First-principles data

delafossite CuEuO₂ by r2SCAN meta-GGA => μ_0M_s 1.07 T, DOS spin polarization at EF 100 %
(NH₄)₂VOF₄·H₂O (space group P2₁/c) by r2SCAN+U+rVV10 => μ_0M_s 0.073 T
NpMnRa₂O₆ (space group Fm3̄m) by r2SCAN+U => μ_0M_s 0.45 T
Co₅SiB₂ (space group I4/mcm) by r2SCAN meta-GGA => μ_0M_s 0.86 T, DOS spin polarization at EF -3 %
Zr2Fe3Ru (space group P63/mmc) by r2SCAN meta-GGA => μ_0M_s 0.78 T, DOS spin polarization at EF -16 %
Mn₁₁Cu₇O₂₄ (space group P1) by r2SCAN+U => μ_0M_s 0.96 T, DOS spin polarization at EF 100 %
Np₂Cl₈F (space group P1̄) by r2SCAN+rVV10 => μ_0M_s 0.19 T
Rh₂FeSr₄O₉ (space group P321) by r2SCAN+U => μ_0M_s 0.11 T